RPBE//rev-vdW-DF2 predicts that the reaction cyclo[CH(O)CHCHCHCHCH]* → C6H6* + O* on Rh(211) (remark: not checked against measurements) has a reaction energy relative to isolated adsorbed species, without coadsorbate interactions of -1.25 eV.
HSE06-D3(BJ)//r2SCAN+rVV10 gives the reaction O-H* + RuCpEt(CO)2 → O-Ru(C5H5)(CO)2* + C2H6 (RuCpEt(CO)2 = dicarbonyl(cyclopentadienyl)(ethyl)ruthenium) at a full inhibitor layer of bis(dimethylamino)dimethylsilane (bound by SiMe2(NMe2)2 + H* → SiC4H12N* + C2H7N; 0.7 per nm²) on methylated a-SiO2 representing SiOCH, with surface densities of 2.8 nm⁻² for Si-CH3 and 1.4 nm⁻² for OH (simulation cell cross-section 1.45 nm²) (remark: not checked against measurements; one patch of a glass that a learned potential made; the slab may have a lower form) an E(adsorbed products) − E(separated reactants) of -0.24 eV.
r2SCAN+rVV10//rev-vdW-DF2 gives the splitting of adsorbed RuF into ruthenium and fluorine adatoms on the (0001) face of ruthenium already covered with 23.6 boron atoms per square nanometer (cell cross-section 1.02 nm^2) (remark: this method puts whole depositions too far uphill; the surface itself rearranges; the layer rearranges into a lower form than its reference; the layer has a lower arrangement that the search missed; the search may have missed a lower arrangement of the layer) a reaction energy relative to isolated adsorbed species, without coadsorbate interactions of -0.58 eV.
rev-vdW-DF2 gives the reaction SiH4* + F* → SiH3* + HF* on Mo(111) (remark: not checked against measurements) a reaction energy relative to isolated adsorbed species, without coadsorbate interactions of -0.30 eV.
HSE06-D3(BJ)//r2SCAN+rVV10 predicts that the reaction O-H* + HfCl4 → O-HfCl3* + HCl at a full inhibitor layer of butanal (bound by butanal + H* → C4H9O*; 3.0 per nm²), less one molecule per cell, on hydroxylated monoclinic ZrO2(-111), with 4.5 bridging OH per nm² (1.33 nm² cell) (remark: not checked against measurements) has an overall reaction energy, separated reactants to separated products of -1.91 eV.
r2SCAN+rVV10 gives the reaction N-[C4H8O]* + Hf(NEtMe)4 → N-Hf(NEtMe)3* + [C4H8O]NEtMe* (Hf(NEtMe)4 = tetrakis(ethylmethylamido)hafnium) at a full inhibitor layer of butanal (bound by butanal → C4H8O*; 0.9 per nm²) on NH2/NH-terminated amorphous Si3N4 (4.3 NH2/nm², 4.3 NH/nm²) (simulation cell cross-section 1.16 nm²) (remark: not checked against measurements; its edge-sharing tetrahedra may be unusually reactive; one patch of a glass that a learned potential made; the slab has a lower form) an E(adsorbed products) − E(separated reactants) of -0.19 eV.